Compound & System & Theory & Remark & Average ion-clamped dielectric constant ε∞ \\
\hline
ZrO2, tetragonal, S.G. P42/nmc, 6.25% of cation sites occupied by Si & in-plane cell vectors of the polar phase's (111) plane scaled by +3% biaxial strain, own orientation of lowest energy, one special quasi-random Zr30Si2O64 cell & r²SCAN+rVV10 & not checked against measurements; the tetragonal cell is distorted, and is tetragonal only on average & 4.90 \\
ZrO2, tetragonal, S.G. P42/nmc, 6.25% of cation sites occupied by Ti & in-plane cell vectors of the polar phase's (001) plane scaled by -1% biaxial strain, own orientation of lowest energy, one special quasi-random Zr30Ti2O64 cell & DFT-PBEsol & not checked against measurements & 5.65 \\
Hf0.5Zr0.5O2, tetragonal, S.G. P42/nmc, 6.25% of cation sites occupied by Si & in-plane cell vectors of the polar phase's (001) plane scaled by +2% biaxial strain, own orientation of lowest energy, one special quasi-random Hf15Zr15Si2O64 cell & DFT (LDA) & not checked against measurements; the tetragonal cell is distorted, and is tetragonal only on average & 5.12 \\
aluminum-doped tetragonal HfO2 (space group P42/nmc) with Al on 6.25% of its cation sites and compensating vacancies on 1.56% of its O sites & in-plane cell vectors of the polar phase's (111) plane scaled by -3% biaxial strain, own orientation of lowest energy, one special quasi-random Hf30Al2O63 cell & DFT-PBEsol & not checked against measurements; the tetragonal cell is distorted, and is tetragonal only on average & 4.91 \\
calcium-doped tetragonal HfO2 (space group P42/nmc) with Ca on 3.12% of its cation sites and compensating vacancies on 1.56% of its O sites & in-plane cell vectors of the polar phase's (111) plane scaled by 0% biaxial strain, own orientation of lowest energy, one special quasi-random Hf31CaO63 cell & DFT (r2SCAN) & not checked against measurements; the tetragonal cell is distorted, and is tetragonal only on average & 4.66 \\
tetragonal HfO2 (P42/nmc) whose cation sites are 12.5% Al and 6.25% Ti and whose O sites are 3.12% vacant for charge compensation & no applied stress, one SQS realization with cell contents Hf26Al4Ti2O62 & DFT (LDA) & not checked against measurements; the tetragonal cell is distorted, and is tetragonal only on average & 5.03 \\
monoclinic (P21/c) ZrO2 with Ga on 6.25% of the cation sites and Nb on 6.25% of the cation sites & stress-free, one quasi-random Zr28Ga2Nb2O64 cell & hybrid DFT (HSE06) & not checked against measurements & 4.56 \\
polar orthorhombic ZrO2 (space group Pca2_1) with 6.25% of the cations replaced by La and 3.12% of the anions replaced by F & no applied stress, one SQS realization with cell contents Zr30La2O62F2 & r²SCAN+rVV10 & not checked against measurements & 4.95 \\
scandium-doped tetragonal HfO2 (space group P42/nmc) with Sc on 6.25% of its cation sites and compensating vacancies on 1.56% of its O sites & in-plane cell vectors of the polar phase's (001) plane scaled by -2% biaxial strain, own orientation of lowest energy, one special quasi-random Hf30Sc2O63 cell & DFT (LDA) & not checked against measurements & 5.22 \\
Pca2₁ Hf0.5Zr0.5O2 with Y on 12.5% and Nb on 12.5% of the cation sites & no applied stress, one SQS realization with cell contents Hf12Zr12Y4Nb4O64 & DFT-PBEsol & not checked against measurements & 5.45 \\
tetragonal Hf0.5Zr0.5O2 (P42/nmc) whose cation sites are 3.12% Gd and 3.12% Ga and whose O sites are 1.56% vacant for charge compensation & no applied stress, one SQS realization with cell contents Hf15Zr15GdGaO63 & DFT-PBEsol & not checked against measurements; the tetragonal cell is distorted, and is tetragonal only on average & 5.28 \\
Hf0.5Zr0.5O2 with the monoclinic P21/c structure, Lu acceptors on 6.25% of the cation sublattice, O-site vacancies (1.56%) providing charge compensation & no applied stress, one SQS realization with cell contents Hf15Zr15Lu2O63 & DFT-PBEsol & not checked against measurements & 5.05 \\
polar Pca2₁ phase of ZrO2 with 6.25 cat.% Pb and compensating vacancies on 3.12% of O sites & no applied stress, one SQS realization with cell contents Zr30Pb2O62 & DFT-PBEsol & not checked against measurements & 5.65 \\
t-ZrO2 (P42/nmc) & in-plane cell vectors of the polar phase's (011) plane scaled by 0% biaxial strain, own orientation of lowest energy & r²SCAN+rVV10 & not checked against measurements & 5.08 \\
tetragonal P42/nmc Hf0.5Zr0.5O2 with Ge and Ti substituting 6.25% and 6.25% of the cations, respectively & no applied stress, one SQS realization with cell contents Hf14Zr14Ge2Ti2O64 & DFT (LDA) & not checked against measurements; the tetragonal cell is distorted, and is tetragonal only on average; the cell is held, and may deform if free; the atoms moved further after the cell was relaxed, which leaves some stress & 5.42 \\
yttrium-doped tetragonal Hf0.5Zr0.5O2 (space group P42/nmc) with Y on 6.25% of its cation sites and compensating vacancies on 1.56% of its O sites & in-plane cell vectors of the polar phase's (111) plane scaled by -2% biaxial strain, own orientation of lowest energy, one special quasi-random Hf15Zr15Y2O63 cell & DFT-PBEsol & not checked against measurements; the tetragonal cell is distorted, and is tetragonal only on average & 5.25 \\
tetragonal (P42/nmc) ZrO2 with uncompensated vacancies on 1.56% of the O sites & clamped to the polar phase's (111) plane at -2% biaxial strain, in its own lowest orientation, Zr32O63 cell & r²SCAN+rVV10 & not checked against measurements & 5.29 \\
tetragonal P42/nmc Hf0.5Zr0.5O2 with Y and Ta substituting 12.5% and 12.5% of the cations, respectively & no applied stress, one SQS realization with cell contents Hf12Zr12Y4Ta4O64 & DFT-PBEsol & not checked against measurements & 5.32 \\
tetragonal (P42/nmc) ZrO2 with Be on 3.12% of the cation sites and compensating vacancies on 1.56% of the O sites & clamped to the polar phase's (111) plane at +2% biaxial strain, in its own lowest orientation, one quasi-random Zr31BeO63 cell & DFT-PBEsol & not checked against measurements; the tetragonal cell is distorted, and is tetragonal only on average & 5.40 \\
lanthanum-doped tetragonal Hf0.5Zr0.5O2 (space group P42/nmc) with La on 6.25% of its cation sites and compensating vacancies on 1.56% of its O sites & in-plane cell vectors of the polar phase's (111) plane scaled by +1% biaxial strain, own orientation of lowest energy, one special quasi-random Hf15Zr15La2O63 cell & DFT (r2SCAN) & not checked against measurements; the tetragonal cell is distorted, and is tetragonal only on average & 4.82 \\
(Lu, Ta) co-doped monoclinic ZrO2 (P21/c) with 6.25% Lu and 6.25% Ta on the cation sites & no applied stress, one SQS realization with cell contents Zr28Lu2Ta2O64 & DFT (r2SCAN) & not checked against measurements & 4.85 \\
(La, Nb) co-doped monoclinic Hf0.5Zr0.5O2 (P21/c) with 12.5% La and 12.5% Nb on the cation sites & no applied stress, one SQS realization with cell contents Hf12Zr12La4Nb4O64 & DFT-PBEsol & not checked against measurements & 5.35 \\
tetragonal Hf0.5Zr0.5O2 (P42/nmc) whose cation sites are 12.5% Y and 6.25% Ti and whose O sites are 3.12% vacant for charge compensation & no applied stress, one SQS realization with cell contents Hf13Zr13Y4Ti2O62 & DFT (r2SCAN) & not checked against measurements; the tetragonal cell is distorted, and is tetragonal only on average & 4.78 \\
Si-substituted HfO2 (monoclinic, P21/c) with a Si cation fraction of 12.5% & no applied stress, one SQS realization with cell contents Hf28Si4O64 & DFT-PBEsol & not checked against measurements; the monoclinic phase is strongly distorted & 4.78 \\
polar orthorhombic ZrO2 (space group Pca2_1) with 12.5% of the cations replaced by Gd and 6.25% of the anions replaced by F & no applied stress, one SQS realization with cell contents Zr28Gd4O60F4 & hybrid DFT (HSE06) & not checked against measurements & 4.47 \\
Hf0.5Zr0.5O2 with the monoclinic P21/c structure, Tm acceptors on 18.8% of the cation sublattice, O-site vacancies (4.69%) providing charge compensation & no applied stress, one SQS realization with cell contents Hf13Zr13Tm6O61 & DFT (LDA) & not checked against measurements & 4.89 \\
tetragonal (P42/nmc) HfO2 with Gd on 6.25% of the cation sites and Ta on 6.25% of the cation sites & stress-free, one quasi-random Hf28Gd2Ta2O64 cell & hybrid DFT (HSE06) & not checked against measurements; the tetragonal cell is distorted, and is tetragonal only on average & 4.44 \\
Pca2₁ HfO2 with Ba on 6.25% and Mo on 6.25% of the cation sites & no applied stress, one SQS realization with cell contents Hf28Ba2Mo2O64 & DFT-PBEsol & not checked against measurements & 5.43 \\
HfO2, tetragonal, S.G. P42/nmc, 6.25% of cation sites occupied by Ti & in-plane cell vectors of the polar phase's (111) plane scaled by 0% biaxial strain, own orientation of lowest energy, one special quasi-random Hf30Ti2O64 cell & DFT (LDA) & not checked against measurements; the tetragonal cell is distorted, and is tetragonal only on average & 5.27 \\
Hf0.25Zr0.75O2 with the monoclinic P21/c structure, Ba acceptors on 6.25% of the cation sublattice, O-site vacancies (3.12%) providing charge compensation & no applied stress, one SQS realization with cell contents Zr23Hf7Ba2O62 & hybrid DFT (HSE06) & not checked against measurements & 4.41 \\
polar o-phase of ZrO2 (space group Pca2_1) doped with Ta at 12.5% of cation sites and charge-balanced by vacancies on 3.12% of cation sites & no applied stress, one SQS realization with cell contents Zr27Ta4O64 & r²SCAN+rVV10 & not checked against measurements & 5.12 \\
3.12 cat.% Si-doped tetragonal ZrO2 (P42/nmc) with 1.56% uncompensated O vacancies per O site & no applied stress, one SQS realization with cell contents Zr31SiO63 & DFT (r2SCAN) & not checked against measurements & 5.23 \\